Computed values

With transition-state theory on r²SCAN+rVV10 with PBEsol's prefactor, we obtain for an isolated Ta adatom at the A step of stepped Pt(111) (square microfacet) (remark: this method missed its lab check on barriers; the adatom is metastable, as it's lower once it enters or rearranges the surface; the program warned about an electronic state; the slab's magnetism may be an artefact) a rate per path of descending the step by a hop (25 °C) of 2.3e-11 s⁻¹, a rate per path of descending the step by a hop (100 °C) of 1e-06 s⁻¹, a rate per path of descending the step by a hop (250 °C) of 0.20 s⁻¹ and a rate per path of descending the step by a hop (400 °C) of 170 s⁻¹.

Calculations on a single Fe adatom at a B step (with a triangular microfacet) of Hf(0001) with transition-state theory on RPBE with PBEsol's prefactor (remark: the same calculation in r2SCAN+rVV10 missed its lab check on barriers; the adatom is metastable, as it's lower once it enters or rearranges the surface; functionals disagree on its spin) yield a rate per path of descending the step by a hop (25 °C) of 2.9e-08 s⁻¹, a rate per path of descending the step by a hop (100 °C) of 0.00032 s⁻¹, a rate per path of descending the step by a hop (250 °C) of 13 s⁻¹ and a rate per path of descending the step by a hop (400 °C) of 4600 s⁻¹.

Calculations on an isolated Ti adatom at the A step of stepped Mg(0001) (square microfacet) with transition-state theory on PBEsol with r²SCAN+rVV10's prefactor (remark: the same calculation in r2SCAN+rVV10 missed its lab check on barriers; the adatom is metastable, as it's lower once it enters or rearranges the surface) yield a rate per path of descending the step by a hop (25 °C) of 170 s⁻¹, a rate per path of descending the step by a hop (100 °C) of 19000 s⁻¹, a rate per path of descending the step by a hop (250 °C) of 4.2e+06 s⁻¹ and a rate per path of descending the step by a hop (400 °C) of 8.3e+07 s⁻¹.

With transition-state theory on PBEsol with r²SCAN+rVV10's prefactor, we obtain for an isolated Pt adatom at the A step of stepped Os(0001) (square microfacet) (remark: the same calculation in r2SCAN+rVV10 missed its lab check on barriers) a rate per path of descending the step by a hop (25 °C) of 21000 s⁻¹, a rate per path of descending the step by a hop (100 °C) of 830000 s⁻¹, a rate per path of descending the step by a hop (250 °C) of 5.4e+07 s⁻¹ and a rate per path of descending the step by a hop (400 °C) of 5.5e+08 s⁻¹.

With transition-state theory on r²SCAN+rVV10 with RPBE's prefactor, we obtain for an isolated Nb adatom at the A step of stepped Ni(111) (square microfacet) (remark: this method missed its lab check on barriers; the adatom is metastable, as it's lower once it enters or rearranges the surface) a rate per path of descending the step by a hop (25 °C) of 0.0029 s⁻¹, a rate per path of descending the step by a hop (100 °C) of 2.9 s⁻¹, a rate per path of descending the step by a hop (250 °C) of 8100 s⁻¹ and a rate per path of descending the step by a hop (400 °C) of 650000 s⁻¹.

Calculations on a single Pd adatom at an A step (with a square microfacet) of Ti(0001) with transition-state theory on r²SCAN+rVV10 with PBEsol's prefactor (remark: this method missed its lab check on barriers) yield a rate per path of descending the step by a hop (25 °C) of 2.3e-07 s⁻¹, a rate per path of descending the step by a hop (100 °C) of 0.0015 s⁻¹, a rate per path of descending the step by a hop (250 °C) of 32 s⁻¹ and a rate per path of descending the step by a hop (400 °C) of 8200 s⁻¹.

Calculations on an isolated Zn adatom at the A step of stepped Rh(111) (square microfacet) with transition-state theory on PBEsol (remark: the same calculation in r2SCAN+rVV10 missed its lab check on barriers) yield a rate per path of descending the step by a hop (25 °C) of 2.9e+07 s⁻¹, a rate per path of descending the step by a hop (100 °C) of 2.7e+08 s⁻¹, a rate per path of descending the step by a hop (250 °C) of 3.5e+09 s⁻¹ and a rate per path of descending the step by a hop (400 °C) of 1.4e+10 s⁻¹.

Calculations on a single Fe adatom at a close-packed step on vicinal Ta(110) with transition-state theory on r²SCAN+rVV10 with PBEsol's prefactor (remark: this method missed its lab check on barriers; the slab's magnetism may be an artefact) yield a rate per path of descending the step by a hop (25 °C) of 5e-09 s⁻¹, a rate per path of descending the step by a hop (100 °C) of 8e-05 s⁻¹, a rate per path of descending the step by a hop (250 °C) of 4.9 s⁻¹ and a rate per path of descending the step by a hop (400 °C) of 2200 s⁻¹.